Relaxed structures from a DFT study of these cases:
- an N dangling bond (backed by three Ga) with Se in place of the N near the interface of Si3N4 on the polar faces of GaN
- an N dangling bond (backed by three Ga) near the interface of Si3N4 on the polar faces of GaN

They can include metastable forms and reference structures, such as a clean host or a free molecule. Learned potentials proposed many of the starting structures, and made any amorphous part.

A periodic cell (Ga75H20N145SeSi50, charge +4), relaxed in r2SCAN:
291
Lattice="11.4786 0 0 -0.4415 11.4701 0 -0.2932 -0.2245 23.9293" pbc="T T T"
H 7.199 10.3 0.026
Se 2.164 8.855 0.127
N 10.142 1.239 0.447
N -0.012 6.585 0.552
N 9.161 4.393 0.686
N 6.986 1.98 0.819
N 3.842 2.7 0.835
N 0.746 3.574 0.842
N 6.123 4.98 0.762
N 10.467 9.653 0.799
N 4.328 11.128 0.778
N 8.311 7.343 0.931
N 5.316 8.059 0.903
N 1.658 0.506 0.956
N 3.063 5.715 0.952
N 7.388 10.406 1.012
Ga 8.732 2.509 1.267
Ga 9.182 10.989 1.335
Ga 0.331 1.737 1.401
Ga 5.681 3.186 1.426
Ga 10.909 4.86 1.437
Ga 4.778 6.265 1.435
Ga 1.722 6.921 1.409
Ga 10.122 7.84 1.368
Ga 0.724 10.246 1.415
Ga 6.533 0.286 1.471
Ga 3.404 0.905 1.482
Ga 2.566 4.007 1.496
Ga 7.837 5.559 1.473
Ga 4.029 9.363 1.5
Ga 7.033 8.61 1.58
N 8.784 2.506 3.273
N 10.955 4.83 3.349
N 10.101 7.848 3.318
N 9.205 10.944 3.305
N 6.526 0.203 3.412
N 3.464 0.947 3.417
N 0.338 1.747 3.359
N 5.646 3.26 3.376
N 2.56 3.997 3.424
N 7.865 5.549 3.385
N 4.803 6.314 3.389
N 1.684 7.079 3.352
N 3.909 9.366 3.399
N 0.802 10.134 3.357
N 7.001 8.613 3.475
Ga 1.672 0.461 4.013
Ga 10.069 1.235 4.013
Ga 7.006 1.998 3.983
Ga 0.785 3.516 4.026
Ga 9.197 4.268 3.999
Ga 6.099 5.029 4.034
Ga 3.023 5.801 4.01
Ga -0.072 6.599 4.033
Ga 8.345 7.332 4.033
Ga 2.119 8.865 4.005
Ga 10.508 9.647 3.989
Ga 7.447 10.428 4.025
Ga 3.9 2.733 4.05
Ga 5.23 8.082 4.067
Ga 4.342 11.159 4.071
N 7.002 1.99 5.942
N 9.209 4.274 5.942
N 10.525 9.649 5.938
N 1.682 0.458 5.97
N 10.087 1.226 5.965
N 3.896 2.742 5.99
N 0.805 3.51 5.969
N 6.107 5.034 5.968
N 3.016 5.804 5.957
N -0.07 6.582 5.968
N 8.339 7.344 5.965
N 5.219 8.095 5.992
N 2.124 8.876 5.952
N 7.448 10.416 5.967
N 4.336 11.16 6.005
Ga 6.556 0.209 6.608
Ga 3.44 0.963 6.633
Ga 0.372 1.73 6.638
Ga 8.758 2.495 6.598
Ga 5.671 3.246 6.604
Ga 2.57 4.025 6.615
Ga 10.972 4.79 6.601
Ga 7.881 5.554 6.571
Ga 4.78 6.301 6.609
Ga 1.706 7.089 6.597
Ga 10.098 7.878 6.606
Ga 7 8.624 6.58
Ga 3.886 9.368 6.612
Ga 0.805 10.149 6.625
Ga 9.211 10.912 6.616
N 8.758 2.496 8.546
N 7.877 5.565 8.506
N 1.716 7.089 8.538
N 6.994 8.626 8.52
N 6.545 0.194 8.566
N 3.444 0.969 8.589
N 0.389 1.727 8.608
N 5.663 3.238 8.553
N 2.576 4.018 8.572
N 10.991 4.79 8.551
N 4.785 6.289 8.554
N 10.108 7.905 8.553
N 3.888 9.357 8.551
N 0.818 10.152 8.597
N 9.216 10.911 8.572
Ga 9.202 4.3 9.128
Ga -0.056 6.602 9.135
Ga 8.332 7.356 9.116
Ga 5.234 8.085 9.136
Ga 10.085 1.227 9.198
Ga 6.993 1.978 9.186
Ga 3.897 2.752 9.217
Ga 0.829 3.513 9.244
Ga 6.128 5.02 9.153
Ga 3.011 5.802 9.197
Ga 2.131 8.859 9.218
Ga 7.446 10.394 9.177
Ga 4.318 11.139 9.169
Ga 1.705 0.444 9.289
Ga 10.544 9.679 9.275
N 8.345 7.379 11.036
N 10.07 1.244 11.141
N 9.197 4.34 11.054
N 6.144 4.987 11.11
N -0.059 6.634 11.059
N 5.247 8.046 11.078
N 7.438 10.389 11.146
N 4.279 11.091 11.115
N 6.995 1.958 11.158
N 3.901 2.758 11.19
N 3.009 5.799 11.157
N 2.145 8.829 11.18
N 1.729 0.434 11.292
N 0.83 3.528 11.251
N 10.557 9.742 11.316
Ga 10.957 4.868 11.642
Ga 6.491 0.147 11.682
Ga 8.776 2.562 11.69
Ga 7.875 5.625 11.696
Ga 4.805 6.253 11.689
Ga 10.091 7.899 11.714
Ga 7.001 8.59 11.692
Ga 3.931 9.278 11.734
Ga 3.508 0.963 11.845
Ga 5.683 3.222 11.761
Ga 1.673 7.05 11.798
Ga 0.348 1.715 11.863
Ga 2.603 4.048 11.899
Ga 9.132 10.998 11.851
Ga 0.923 10.102 11.988
H 0.201 1.538 13.406
N 6.118 -0.039 13.52
H 3.919 1.163 13.469
N 8.928 2.95 13.549
N 10.779 5.197 13.581
N 8.073 5.785 13.627
N 5.02 6.094 13.603
N 9.992 7.803 13.621
N 6.978 8.291 13.595
N 1.41 7.099 13.743
N 4.055 8.667 13.744
N 2.977 4.274 13.829
N 9.027 -0.016 13.926
N 5.588 3.133 13.875
H -0.035 4.524 13.989
N 1.552 9.784 13.955
H 6.567 3.355 14.092
Si 9.138 4.567 14.077
Si 8.392 7.428 14.148
H 4.256 9.607 14.121
Si 5.495 7.619 14.193
Si -0.226 6.818 14.261
H 0.44 2.672 14.446
Si 4.61 4.635 14.37
Si 5.551 1.296 14.501
Si 2.388 8.324 14.471
H 9.329 10.957 14.467
Si 6.965 11.147 14.6
Si 8.825 1.699 14.689
N 7.229 1.346 15.235
N 0.535 3.406 15.158
Si 0.879 10.581 15.24
Si 2.138 3.937 15.295
N 1.515 0.793 15.489
N 9.183 4.332 15.749
N 10.658 10.637 15.672
N 4.641 0.463 15.882
N 10.075 1.832 15.906
N 3.321 2.768 15.869
N 5.697 7.633 15.908
N 8.472 7.857 15.856
N 6.574 10.159 15.914
N -0.39 6.782 16.012
N 4.729 4.826 16.098
Si 3.013 1.162 16.249
Si 10.586 3.456 16.174
N 2.812 8.031 16.168
Si -0.122 0.8 16.265
H 9.021 5.128 16.351
N 1.956 5.269 16.414
Si 7.039 8.579 16.437
Si 9.807 7.58 16.896
Si 4.385 7.919 16.904
N 1.281 10.02 16.881
Si 5.274 10.871 16.897
H 6.424 2.043 17.035
Si 4.56 3.343 16.982
Si 0.48 5.744 17.149
Si 3.458 5.397 17.21
Si -0.369 10.196 17.29
N 4.236 9.582 17.505
N 11.064 4.203 17.614
Si 2.501 9.164 17.59
N 5.694 2.331 17.695
H 6.811 6.042 17.841
N 2.582 1.35 17.905
N 10.306 8.91 17.942
N -0.137 0.316 17.998
N 9.407 6.441 18.105
N 4.069 6.697 18.107
N 7.09 8.765 18.148
N 6.864 0.115 18.15
H 1.907 0.67 18.236
N 3.506 3.989 18.192
H 8.76 2.126 18.618
N 0.601 6.732 18.579
Si 7.934 5.978 18.789
Si 2.674 2.715 18.939
Si 7.381 10.36 18.869
Si 5.927 1.266 19.139
N 9.642 2.197 19.121
Si 10.061 3.873 19.055
N 8.364 4.422 19.342
N 2.102 8.839 19.313
Si 10.368 0.684 19.419
Si 10.58 6.497 19.387
N 8.985 10.671 19.495
Si 10.108 9.308 19.629
Si 6.514 8.135 19.71
Si 4.293 6.28 19.83
N 5.002 -0.062 19.923
Si 1.61 7.253 19.901
N 1.312 3.023 19.976
N 3.827 2.28 20.101
N 10.943 4.962 20.082
N 5.437 4.898 20.154
N 7.526 6.875 20.245
N 6.403 2.472 20.348
N 2.575 5.859 20.271
N 9.881 7.771 20.323
N 4.912 7.922 20.265
N 6.657 9.759 20.314
Si 7.125 4.027 20.437
N 2.135 0.32 20.471
Si 1.724 10.066 20.549
Si 1.143 4.647 20.623
N -0.026 9.866 20.601
Si 4.896 3.36 20.748
Si 3.777 0.709 20.778
Si 4.804 9.751 20.783
N 10.988 0.925 21.136
Si 1.125 1.585 21.052
H -0.393 10.661 21.144
N 0.611 7.315 21.47
Si 8.684 7.363 21.508
H 0.169 8.235 21.503
N 3.167 9.931 21.599
Si 7.267 10.099 21.922
N 8.362 0.288 22.143
N 7.353 4.293 22.172
N 0.786 4.822 22.335
N 8.205 8.745 22.334
N 4.507 3.634 22.404
N 9.533 6.009 22.359
N 5.537 10.147 22.395
H 7.556 0.83 22.477
N 4.075 0.937 22.456
Si 9.798 1.257 22.504
N 1.666 2.275 22.549
N 10.12 3.032 22.518
H 5.483 6.115 22.555
Si -0.191 6.209 22.659
Si 8.953 4.379 22.847
Si 5.779 4.721 22.946
Si 3.432 2.397 23.044
Si 4.068 10.834 22.952
Si 0.369 3.34 23.051
H 10.124 9.41 23.707
H 5.052 7.892 23.813
H 7.951 7.275 23.853

A periodic cell (Ga75H20N145SeSi50), relaxed in r2SCAN:
291
Lattice="11.4786 0 0 -0.4415 11.4701 0 -0.2932 -0.2245 23.9293" pbc="T T T"
H 7.213 10.309 0.032
Se 2.174 8.856 0.158
N 10.149 1.243 0.458
N -0.002 6.583 0.549
N 9.17 4.398 0.688
N 6.998 1.98 0.799
N 3.849 2.696 0.841
N 0.757 3.575 0.844
N 6.135 4.98 0.769
N 10.477 9.653 0.807
N 4.34 11.13 0.784
N 1.664 0.497 0.873
N 3.081 5.707 0.888
N 8.324 7.347 0.934
N 5.323 8.056 0.916
N 7.397 10.409 1.02
Ga 8.734 2.509 1.257
Ga 9.195 10.996 1.33
Ga 0.374 1.719 1.387
Ga 5.691 3.175 1.412
Ga 10.925 4.859 1.425
Ga 4.759 6.252 1.427
Ga 1.757 6.894 1.381
Ga 10.144 7.836 1.358
Ga 0.743 10.274 1.408
Ga 6.536 0.299 1.459
Ga 3.375 0.898 1.461
Ga 2.589 4.032 1.489
Ga 7.844 5.56 1.465
Ga 4.033 9.369 1.501
Ga 7.04 8.611 1.574
N 8.791 2.508 3.28
N 10.961 4.83 3.348
N 1.69 7.076 3.348
N 10.107 7.848 3.321
N 9.21 10.945 3.31
N 6.532 0.203 3.413
N 3.472 0.946 3.414
N 0.342 1.75 3.361
N 5.65 3.261 3.375
N 2.564 3.989 3.429
N 7.873 5.551 3.387
N 4.814 6.315 3.396
N 3.918 9.366 3.408
N 0.803 10.131 3.364
N 7.009 8.615 3.477
Ga 1.678 0.462 3.997
Ga 10.081 1.241 4.009
Ga 7.01 2.001 3.972
Ga 3.902 2.729 4.043
Ga 0.795 3.513 4.019
Ga 9.206 4.268 3.994
Ga 6.102 5.028 4.029
Ga 3.029 5.796 3.991
Ga -0.059 6.599 4.025
Ga 8.354 7.333 4.028
Ga 2.12 8.861 3.993
Ga 10.518 9.649 3.986
Ga 7.451 10.432 4.021
Ga 5.235 8.078 4.065
Ga 4.344 11.164 4.066
N 7.005 1.989 5.941
N 9.213 4.275 5.944
N 10.525 9.649 5.942
N 1.685 0.459 5.967
N 10.088 1.225 5.97
N 3.901 2.742 5.99
N 0.806 3.512 5.97
N 6.114 5.032 5.969
N 3.02 5.804 5.953
N -0.068 6.583 5.968
N 8.343 7.344 5.967
N 5.226 8.095 5.995
N 2.128 8.875 5.951
N 7.451 10.416 5.97
N 4.341 11.159 6.006
Ga 6.557 0.21 6.609
Ga 3.443 0.965 6.631
Ga 0.376 1.731 6.635
Ga 8.76 2.494 6.598
Ga 5.672 3.244 6.603
Ga 2.575 4.023 6.61
Ga 10.977 4.79 6.602
Ga 7.882 5.553 6.573
Ga 4.783 6.299 6.605
Ga 1.712 7.088 6.593
Ga 10.102 7.879 6.609
Ga 7.003 8.625 6.584
Ga 3.89 9.369 6.611
Ga 0.809 10.149 6.619
Ga 9.213 10.912 6.62
N 8.757 2.498 8.548
N 7.878 5.566 8.508
N 1.717 7.09 8.534
N 6.995 8.628 8.525
N 6.546 0.195 8.567
N 3.444 0.967 8.583
N 0.388 1.727 8.605
N 5.666 3.238 8.552
N 2.576 4.019 8.566
N 10.991 4.791 8.551
N 4.787 6.289 8.55
N 10.109 7.905 8.556
N 3.889 9.356 8.55
N 0.817 10.148 8.591
N 9.214 10.909 8.578
Ga 9.204 4.302 9.136
Ga -0.053 6.602 9.143
Ga 8.334 7.355 9.126
Ga 5.232 8.083 9.143
Ga 10.085 1.228 9.204
Ga 6.991 1.98 9.197
Ga 3.896 2.75 9.224
Ga 0.832 3.514 9.249
Ga 6.127 5.018 9.164
Ga 3.012 5.802 9.203
Ga 2.133 8.86 9.226
Ga 7.443 10.398 9.194
Ga 4.316 11.14 9.18
Ga 1.706 0.441 9.289
Ga 10.547 9.68 9.289
N 8.345 7.377 11.039
N 10.063 1.242 11.141
N 9.198 4.341 11.057
N 6.141 4.985 11.113
N 3.005 5.802 11.146
N -0.058 6.635 11.06
N 5.245 8.047 11.078
N 4.277 11.093 11.115
N 6.993 1.961 11.162
N 3.896 2.756 11.177
N 0.827 3.526 11.245
N 2.146 8.832 11.181
N 7.43 10.394 11.16
N 1.718 0.428 11.27
N 10.556 9.743 11.319
Ga 6.476 0.155 11.718
Ga 8.774 2.564 11.702
Ga 10.961 4.868 11.657
Ga 7.871 5.623 11.72
Ga 4.796 6.252 11.707
Ga 10.093 7.898 11.733
Ga 6.998 8.587 11.705
Ga 5.668 3.218 11.781
Ga 1.676 7.051 11.819
Ga 3.932 9.282 11.754
Ga 3.49 0.963 11.869
Ga 0.351 1.711 11.859
Ga 2.604 4.052 11.928
Ga 9.127 10.999 11.874
Ga 0.93 10.103 12.014
H 3.765 1.117 13.448
H 0.208 1.515 13.395
N 6.103 -0.011 13.548
N 8.948 2.948 13.552
N 10.794 5.198 13.587
N 8.083 5.774 13.635
N 5.013 6.1 13.602
N 9.999 7.819 13.629
N 6.986 8.279 13.593
N 1.404 7.124 13.739
N 4.061 8.678 13.743
N 2.953 4.272 13.799
N 9.029 -0.013 13.932
N 5.581 3.131 13.866
H -0.013 4.534 14.006
N 1.57 9.812 13.956
H 6.553 3.38 14.089
Si 9.151 4.57 14.084
Si 8.403 7.417 14.15
H 4.266 9.615 14.126
Si 5.498 7.606 14.195
Si -0.217 6.834 14.264
H 0.448 2.655 14.449
Si 4.558 4.646 14.357
Si 2.386 8.332 14.48
H 9.327 10.961 14.483
Si 5.599 1.322 14.575
Si 6.962 11.166 14.616
Si 8.837 1.708 14.71
N 0.552 3.394 15.149
Si 0.897 10.595 15.249
N 7.258 1.366 15.276
Si 2.177 3.898 15.267
N 1.524 0.802 15.503
N 9.203 4.321 15.75
N 10.673 10.64 15.675
N 3.372 2.731 15.845
N 4.659 0.45 15.904
N 10.098 1.829 15.908
N 5.698 7.64 15.906
N 8.473 7.854 15.856
N 6.592 10.164 15.923
N -0.387 6.781 16.011
N 4.711 4.827 16.086
Si 10.614 3.452 16.172
N 2.808 8.035 16.166
Si -0.1 0.799 16.281
Si 3.023 1.17 16.279
H 9.046 5.11 16.363
N 1.954 5.246 16.396
Si 7.042 8.581 16.441
Si 9.809 7.577 16.898
Si 4.379 7.918 16.901
N 1.293 10.024 16.889
Si 5.277 10.857 16.918
Si 4.543 3.335 16.979
H 6.433 2.059 17.051
Si 0.499 5.741 17.148
Si 3.449 5.384 17.203
Si -0.359 10.191 17.295
N 4.253 9.569 17.528
N 11.074 4.199 17.611
Si 2.514 9.16 17.595
N 5.709 2.359 17.711
H 6.815 6.038 17.831
N 2.596 1.346 17.926
N 10.309 8.909 17.937
N -0.14 0.309 18.002
N 9.401 6.426 18.088
N 4.066 6.689 18.099
N 6.873 0.116 18.162
N 3.502 3.991 18.197
N 7.094 8.761 18.152
H 2.051 0.605 18.339
H 8.752 2.126 18.641
N 0.604 6.733 18.577
Si 7.929 5.982 18.791
Si 2.675 2.723 18.94
Si 7.384 10.355 18.876
Si 5.936 1.276 19.14
N 9.646 2.196 19.121
Si 10.062 3.878 19.051
N 8.355 4.418 19.334
N 2.103 8.838 19.32
Si 10.37 0.678 19.421
Si 10.57 6.506 19.378
N 8.987 10.666 19.505
Si 10.113 9.29 19.64
Si 6.506 8.118 19.716
Si 4.281 6.272 19.824
N 5.001 -0.047 19.931
Si 1.604 7.252 19.922
N 1.294 3.022 19.961
N 3.802 2.295 20.136
N 10.926 4.967 20.076
N 5.427 4.895 20.17
N 7.493 6.846 20.245
N 2.57 5.851 20.265
N 9.88 7.769 20.308
N 4.899 7.922 20.265
N 6.652 9.749 20.314
N 6.403 2.473 20.365
Si 7.112 4.038 20.435
N 2.138 0.319 20.495
Si 1.125 4.647 20.61
N -0.02 9.876 20.594
Si 1.724 10.064 20.559
Si 3.779 0.718 20.792
Si 4.895 3.358 20.758
Si 4.799 9.751 20.781
N 10.992 0.932 21.14
Si 1.133 1.597 21.053
H -0.381 10.682 21.121
N 0.666 7.323 21.5
Si 8.687 7.363 21.467
H 0.155 8.205 21.482
N 3.173 9.929 21.608
Si 7.268 10.085 21.92
N 8.372 0.275 22.156
N 7.361 4.296 22.176
N 0.777 4.821 22.323
N 8.2 8.731 22.329
N 4.521 3.632 22.419
N 9.539 6.017 22.358
N 5.54 10.145 22.4
H 7.571 0.812 22.511
N 4.078 0.937 22.47
Si 9.807 1.257 22.503
N 1.678 2.297 22.541
N 10.123 3.031 22.528
H 5.496 6.118 22.57
Si -0.175 6.22 22.634
Si 8.964 4.388 22.839
Si 5.787 4.719 22.947
Si 3.432 2.402 23.046
Si 0.385 3.347 23.049
Si 4.068 10.834 22.952
H 10.137 9.413 23.714
H 5.053 7.892 23.825
H 7.972 7.285 23.853

A periodic cell (Ga75H20N145SeSi50, charge +1, net moment 1 μB), relaxed in r2SCAN:
291
Lattice="11.4786 0 0 -0.4415 11.4701 0 -0.2932 -0.2245 23.9293" pbc="T T T"
H 7.206 10.309 0.027
Se 2.171 8.863 0.146
N 10.146 1.243 0.453
N -0.006 6.587 0.545
N 9.165 4.4 0.685
N 6.992 1.982 0.792
N 3.845 2.702 0.838
N 0.75 3.58 0.841
N 6.129 4.984 0.765
N 10.471 9.656 0.799
N 4.337 11.133 0.781
N 3.074 5.714 0.893
N 8.317 7.349 0.929
N 5.318 8.06 0.91
N 1.66 0.509 0.955
N 7.393 10.411 1.015
Ga 8.725 2.514 1.256
Ga 9.188 10.997 1.328
Ga 0.34 1.747 1.395
Ga 5.692 3.181 1.412
Ga 10.917 4.867 1.425
Ga 4.758 6.257 1.427
Ga 1.747 6.901 1.382
Ga 10.135 7.837 1.355
Ga 0.734 10.248 1.411
Ga 6.538 0.302 1.459
Ga 3.408 0.911 1.473
Ga 2.582 4.036 1.487
Ga 7.839 5.563 1.464
Ga 4.032 9.371 1.5
Ga 7.035 8.613 1.573
N 8.787 2.509 3.275
N 10.957 4.833 3.345
N 1.686 7.081 3.344
N 10.103 7.85 3.316
N 9.207 10.946 3.306
N 6.528 0.205 3.409
N 3.468 0.948 3.414
N 0.339 1.751 3.358
N 5.647 3.263 3.372
N 2.561 3.993 3.424
N 7.869 5.553 3.384
N 4.809 6.317 3.391
N 3.914 9.368 3.404
N 0.801 10.136 3.357
N 7.004 8.616 3.473
Ga 1.674 0.464 4.002
Ga 10.072 1.241 4.01
Ga 7.006 2.003 3.973
Ga 3.9 2.736 4.045
Ga 0.791 3.519 4.02
Ga 9.201 4.27 3.993
Ga 6.099 5.03 4.029
Ga 3.025 5.8 3.993
Ga -0.064 6.602 4.024
Ga 8.349 7.334 4.027
Ga 2.119 8.862 3.995
Ga 10.511 9.649 3.984
Ga 7.446 10.432 4.02
Ga 5.232 8.079 4.064
Ga 4.344 11.163 4.068
N 7.001 1.989 5.939
N 9.209 4.276 5.941
N 2.124 8.876 5.948
N 10.523 9.649 5.937
N 1.681 0.459 5.965
N 10.085 1.225 5.966
N 3.897 2.742 5.989
N 0.802 3.511 5.967
N 6.109 5.033 5.967
N 3.016 5.804 5.951
N -0.071 6.583 5.965
N 8.339 7.344 5.964
N 5.221 8.095 5.993
N 7.448 10.416 5.967
N 4.337 11.16 6.004
Ga 6.555 0.21 6.607
Ga 3.44 0.965 6.631
Ga 0.372 1.732 6.634
Ga 8.756 2.495 6.596
Ga 5.669 3.245 6.602
Ga 2.571 4.024 6.61
Ga 10.972 4.791 6.6
Ga 7.878 5.554 6.571
Ga 4.779 6.3 6.605
Ga 1.708 7.088 6.592
Ga 10.098 7.879 6.606
Ga 6.999 8.625 6.582
Ga 3.886 9.369 6.61
Ga 0.805 10.149 6.619
Ga 9.21 10.912 6.618
N 8.754 2.496 8.545
N 10.987 4.79 8.549
N 7.874 5.565 8.506
N 1.714 7.088 8.534
N 6.991 8.626 8.523
N 3.885 9.355 8.548
N 6.542 0.194 8.565
N 3.44 0.966 8.582
N 0.384 1.726 8.603
N 5.662 3.236 8.551
N 2.572 4.017 8.566
N 4.782 6.287 8.55
N 10.105 7.904 8.552
N 0.814 10.147 8.589
N 9.211 10.908 8.574
Ga 9.199 4.3 9.132
Ga -0.058 6.601 9.139
Ga 8.33 7.354 9.122
Ga 5.229 8.082 9.14
Ga 10.081 1.226 9.2
Ga 6.989 1.977 9.192
Ga 3.893 2.748 9.22
Ga 0.827 3.512 9.245
Ga 6.124 5.017 9.161
Ga 3.008 5.8 9.2
Ga 2.129 8.858 9.222
Ga 7.44 10.395 9.189
Ga 4.313 11.138 9.177
Ga 1.702 0.44 9.287
Ga 10.543 9.679 9.284
N 8.341 7.375 11.036
N 10.061 1.241 11.139
N 9.193 4.338 11.054
N 6.137 4.983 11.113
N -0.063 6.633 11.058
N 5.241 8.044 11.077
N 4.274 11.089 11.112
N 6.99 1.957 11.16
N 3.893 2.752 11.179
N 0.824 3.525 11.245
N 3.001 5.797 11.152
N 2.142 8.828 11.178
N 7.428 10.391 11.155
N 1.714 0.425 11.27
N 10.552 9.74 11.315
Ga 6.474 0.149 11.71
Ga 8.771 2.562 11.698
Ga 10.954 4.866 11.652
Ga 7.869 5.622 11.715
Ga 4.795 6.25 11.702
Ga 10.088 7.896 11.728
Ga 6.995 8.585 11.7
Ga 3.928 9.279 11.748
Ga 5.668 3.215 11.771
Ga 1.67 7.049 11.812
Ga 3.487 0.955 11.866
Ga 0.346 1.707 11.857
Ga 2.601 4.044 11.909
Ga 9.125 10.996 11.867
Ga 0.923 10.099 12.005
H 3.767 1.115 13.446
H 0.204 1.524 13.395
N 6.107 -0.02 13.542
N 8.939 2.946 13.55
N 10.783 5.197 13.583
N 8.071 5.772 13.634
N 5.002 6.097 13.603
N 9.994 7.815 13.625
N 6.979 8.278 13.59
N 1.405 7.105 13.741
N 4.056 8.673 13.741
N 2.966 4.256 13.813
N 9.031 -0.018 13.927
N 5.583 3.126 13.875
H -0.027 4.53 13.999
N 1.559 9.797 13.953
H 6.56 3.368 14.084
Si 9.14 4.568 14.082
Si 8.398 7.416 14.147
H 4.259 9.611 14.121
Si 5.493 7.61 14.194
Si -0.226 6.829 14.261
H 0.446 2.664 14.445
Si 4.585 4.64 14.368
Si 2.384 8.325 14.479
H 9.331 10.956 14.476
Si 5.613 1.312 14.565
Si 6.967 11.156 14.609
Si 8.838 1.702 14.704
N 0.543 3.404 15.149
Si 0.892 10.59 15.243
N 7.261 1.357 15.273
Si 2.154 3.92 15.287
N 1.524 0.8 15.492
N 9.193 4.322 15.749
N 10.67 10.641 15.671
N 4.657 0.467 15.894
N 10.096 1.83 15.904
N 3.345 2.756 15.86
N 5.694 7.638 15.904
N 8.468 7.853 15.853
N 6.587 10.162 15.92
N -0.392 6.781 16.008
N 4.72 4.828 16.093
Si 10.602 3.455 16.173
N 2.806 8.033 16.167
Si -0.103 0.799 16.274
Si 3.022 1.168 16.264
H 9.035 5.114 16.36
N 1.953 5.26 16.402
Si 7.039 8.578 16.439
Si 9.804 7.578 16.896
Si 4.378 7.924 16.899
N 1.29 10.025 16.884
Si 5.277 10.862 16.913
H 6.436 2.06 17.049
Si 4.554 3.342 16.987
Si 0.489 5.747 17.15
Si 3.45 5.393 17.206
Si -0.362 10.191 17.291
N 4.247 9.577 17.519
N 11.072 4.201 17.61
Si 2.509 9.162 17.591
N 5.71 2.357 17.709
H 6.812 6.038 17.83
N 2.596 1.351 17.914
N 10.305 8.91 17.934
N -0.138 0.311 17.998
N 9.399 6.428 18.088
N 4.068 6.694 18.1
N 7.089 8.76 18.15
N 6.87 0.117 18.158
N 3.498 3.989 18.191
H 2.012 0.622 18.299
H 8.749 2.127 18.637
N 0.598 6.736 18.577
Si 7.927 5.983 18.789
Si 2.672 2.719 18.941
Si 7.381 10.354 18.872
Si 10.058 3.879 19.05
Si 5.936 1.274 19.143
N 9.644 2.197 19.117
N 8.353 4.419 19.333
N 2.102 8.838 19.316
Si 10.366 0.679 19.415
Si 10.567 6.506 19.379
N 8.985 10.667 19.499
Si 10.109 9.291 19.636
Si 6.505 8.119 19.715
Si 4.28 6.278 19.827
N 5 -0.048 19.93
Si 1.601 7.253 19.918
N 1.296 3.022 19.966
N 3.803 2.293 20.13
N 10.925 4.966 20.076
N 5.423 4.895 20.163
N 7.492 6.848 20.245
N 2.567 5.85 20.259
N 9.877 7.77 20.308
N 4.898 7.925 20.265
N 6.65 9.751 20.312
N 6.401 2.474 20.363
Si 7.112 4.038 20.433
N 2.134 0.321 20.484
Si 1.124 4.649 20.609
N -0.023 9.875 20.59
Si 1.721 10.064 20.551
Si 3.775 0.715 20.787
Si 4.893 3.358 20.755
Si 4.798 9.752 20.778
Si 1.126 1.592 21.049
N 10.986 0.93 21.136
H -0.385 10.679 21.118
N 0.662 7.321 21.496
Si 8.683 7.364 21.469
H 0.154 8.206 21.482
N 3.169 9.933 21.603
Si 7.266 10.086 21.917
N 8.366 0.278 22.153
N 7.354 4.299 22.173
N 0.778 4.818 22.323
N 8.2 8.734 22.328
N 4.513 3.635 22.415
N 9.536 6.016 22.355
N 5.537 10.146 22.398
H 7.564 0.814 22.508
N 4.069 0.937 22.468
Si 9.799 1.259 22.495
N 10.115 3.032 22.524
N 1.663 2.277 22.551
H 5.485 6.12 22.564
Si -0.178 6.218 22.632
Si 8.957 4.391 22.837
Si 5.781 4.723 22.944
Si 4.067 10.835 22.947
Si 3.43 2.403 23.043
Si 0.372 3.346 23.045
H 10.126 9.412 23.706
H 7.964 7.285 23.848
H 5.05 7.895 23.819
